Within r2SCAN+rVV10, the band of the Hf-N stretch of N bonded to two C and Hf (mixed with the rock of CH3 bonded to N; 2 modes per cell) at the reacting site after the step N-H* + Hf(NMe2)4 → N-Hf(NMe2)3* + HNMe2 on AlN(10-10) fully covered with Al–NH2 and N–H groups (one adsorbate per top-layer Al or N) (0.9 nm² cell) (remark: noisy force constants; the product may have lower forms) is found to have a Cartesian force constant of the bonded pair projected onto the bond axis of 15.5 eV/Å² and a contribution of the assigned motion to the band of 33 %.